| crystal | space group | system | method | remark | formation energy [eV/atom] |
|---|---|---|---|---|---|
| delafossite AgO₂Sc | No. 166 | - | SevenNet-l3i5+D3(BJ) (machine-learned potential) | - | -2.32 |
| Ag₂AlZn₅ | No. 55 | - | DFT (r2SCAN) | - | 0.03 |
| InNi₃Sn₂ | No. 191 | - | hybrid DFT (HSE06) | doubtful: it includes the strain energy of another functional's geometry | -0.33 |
| As₃GeTi₂ | No. 115 | - | DFT-PBEsol | - | -0.66 |
| CMo₃N₅Ti₃ | No. 156 | - | OFR2 | doubtful: it includes the strain energy of another functional's geometry | -1.06 |
| Hf₂N₇Ti₃V₂ | No. 160 | - | DFT-PBEsol | - | -1.65 |
| AuKSe | No. 63 | - | DFT (LDA) | doubtful: it relaxed to a cell whose proportions differ from the given one's by over 8% | -0.67 |
| Cu₅NiRh₄ | No. 156 | - | MACE-MPA-0 (machine-learned potential) | - | 0.07 |
| AgAuCu₄Y₆ | No. 139 | - | DFT (LDA) | doubtful: it includes the strain energy of another functional's geometry | -0.37 |
| FH₃Pb | No. 62 | - | rMS-RPBEl | doubtful: it includes the strain energy of another functional's geometry | -0.11 |
| EuCu2Al3 | P6/mmm | - | rMS-RPBEl | doubtful: it includes the strain energy of another functional's geometry | -0.38 |
| ordered Y₂Te₀.₇₅Se₀.₂₅ | No. 38 | - | DFT (r2SCAN) | - | -1.00 |
| Co₂Lu₃Zn | No. 123 | - | WC | doubtful: it includes the strain energy of another functional's geometry | -0.27 |
| NaCrHfTe4 | Cm | spins ferromagnetic | r2SCAN+rVV10 | doubtful: it includes the strain energy of another functional's geometry | -0.81 |
| KNaRbSb | No. 187 | - | DFT-PBEsol | - | -0.42 |
| O₆PbSr₂Ti | No. 99 | - | MACE-MPA-0 (machine-learned potential) | doubtful: it relaxed to a cell whose proportions differ from the given one's by over 8% | -2.53 |
| CSi₇Sn₄ | No. 6 | - | hybrid DFT (HSE06) | doubtful: it includes the strain energy of another functional's geometry | 0.36 |
| AsF₅H₂Te | No. 4 | - | rev-vdW-DF2 | doubtful: the cells may differ in a second way, such as a distortion that only some of them made, so their differences needn't come from the stated change | -1.44 |
| Y2TaNbO8 | P-1 | - | DFT (r2SCAN) | - | -3.56 |
| Fe6InSi | R-3m | spins ferromagnetic | RPA@PBEsol | doubtful: it includes the strain energy of another functional's geometry | 0.00 |
| CuInO₆Si₂ | No. 146 | - | DFT (r2SCAN) | - | -2.19 |
| ordered Au₂Sn₀.₅Ge₀.₅Sb | No. 74 | Imma ordering, 62% unlike pairs | PET-MAD-S 1.6 (machine-learned potential) | doubtful: it relaxed to a cell whose proportions differ from the given one's by over 8% | 0.07 |
| BaHfSb2O8 | P-3m1 | - | DFT-PBEsol | - | -2.12 |
| Ge2Si | I4/mmm | started as MoSi2 type | r2SCAN-L | - | 0.60 |
| CoGaOsZr | No. 216 | - | DFT (LDA) | - | -0.37 |
| Pd4Cu5 | C2/m | - | DFT-PBEsol | - | -0.09 |
| Sc2InSe | R3m | - | RPA@r2SCAN | - | -1.02 |
| AuK₂Rb₃Sb₂ | No. 166 | - | DFT (r2SCAN) | - | -0.61 |
| BaSrGe4 | P2/m | - | DFT (r2SCAN) | - | -0.59 |
| AsCaLi₂P | No. 8 | - | rev-vdW-DF2 | doubtful: it includes the strain energy of another functional's geometry | -0.85 |
| Ge₂HfSe₂Te₂ | No. 12 | - | r2SCAN+rVV10 | - | -0.45 |
| Nb₃Sn₂ | No. 127 | - | DFT (r2SCAN) | - | 0.02 |